| crystal | space group | method | computed band gap [eV] |
|---|---|---|---|
| V4TaC5 | I4/m | HSE06 hybrid DFT | 0.00 |